r2SCAN ΔSCF gives S on O's site next to Sc on Hf's site in monoclinic HfO2 in P21/c (charge +3, on the O site with 3 Hf at 2.04 to 2.14 Å, atom: Sc with 6 O at 2.02 to 2.39 Å and 1 S at 2.48 Å, part of the defect) (remark: such values missed their lab check, which had only other elements) a core-level Sc 2p binding-energy shift (relative to Sc on Hf's site at charge -1) of 0.53 eV, an initial-state part of the Sc 2p shift (relative to Sc on Hf's site at charge -1) of 0.74 eV and a final-state (screening) part of the Sc 2p shift (relative to Sc on Hf's site at charge -1) of -0.21 eV.

PBEsol ΔSCF on r2SCAN geometries predicts that substitutional zirconium on the scandium site complexed with an oxygen vacancy in cubic scandium(III) oxide (charge -1, on the Sc site with 6 O at 2.08 to 2.16 Å, atom: Sc with 5 O at 2.05 to 2.27 Å, 2.1 Å from the defect) (remark: such values missed their lab check, which had only other elements; less sure, as charge may have moved towards the hole) has a core-level Sc 2p binding-energy shift (relative to the same site in the perfect crystal) of -2.04 eV and a core-level Sc 2p binding-energy shift (relative to the mean over Sc's sites in the perfect crystal) of -2.06 eV.